Simulation summary

According to PET-OMat-S (machine-learned potential), CsCl-type NiSi has a Voigt–Reuss–Hill shear modulus of 10.51 GPa, a VRH Young's modulus of 30.90 GPa, an elastic stiffness constant C11 of 172.0 GPa, an elastic stiffness constant C12 of 171.3 GPa, an elastic stiffness constant C44 of 33.46 GPa and an isotropic Poisson ratio (VRH) of 0.470. In experiments on NiSi (Pnma), the Young's modulus is 132 GPa (average for polycrystalline thin film). At the DFT-PBE level, Li2 Nb1 O6 Ta1 in R-3, #148 ([0001] axis strained uniaxially by -3.6%) shows a calculated direct gap Eg,dir of 2.912 eV. At the DFT (LDA) level, As2 Co1 Li6 in P-62m, #189 (remark: doubtful: it includes the strain energy of another functional's geometry) shows a ΔHf of -0.25 eV/atom. At the DFT-r2SCAN level, Ga1 In1 in Aem2, #39 ([001] axis strained uniaxially by +2.4%) shows a longest In bond length in the first coordination shell of 3.160 Å and an average Poisson strain of -0.660 %. At the DFT-PBE level, L10 MnGa in P4/mmm, #123 ((001)-plane biaxial strain: +1.5%) shows an electronic density of states near the Fermi level (within about 0.2 eV) of 0.488 states/eV per atom, an average electron speed at the Fermi level of 4.990 10⁵ m/s, a degree of spin polarisation around EF of -29.97 %, a largest local magnetic moment (spin contribution) of 2.537 μB, an energy relative to the unstrained structure of 3.959 meV per atom and a mean in-plane stress (negative in compression) of 3.139 GPa. According to DFT (LDA), CoSb6Se2 in P-62m has a DOS at EF of 0.689 states/eV per atom. At the rVV10 level, ZrTaWN3 in P3m1 shows an electronic density of states near the Fermi level (within about 0.2 eV) of 0.452 states/eV per atom. At the DFT-PBE level, A-type Lu2O3 shows an energy per atom referenced to the Ia-3 structure of 94.33 meV per atom.